DFT results

crystal, symmetry, theory, result
Cu1 P1 Se1, Pnma, r2SCAN, field gradient Vzz (Cu) 2.05 ×10²¹ V/m²; field gradient's asymmetry (Cu) 0.64; quadrupole coupling size (Cu) 10.9 MHz; highest NQR line (Cu) 5.81 MHz; field gradient Vzz (P) -9.04 ×10²¹ V/m²; field gradient's asymmetry (P) 0.01
In1 La3 Ni1 Rh2 Sn2, Amm2, r2SCAN, field gradient Vzz (In) -4.00 ×10²¹ V/m²; field gradient's asymmetry (In) 0.56; quadrupole coupling size (In) 74.7 MHz; highest NQR line (In) 12.1 MHz; field gradient Vzz (Sn) 8.75 ×10²¹ V/m²; field gradient's asymmetry (Sn) 0.61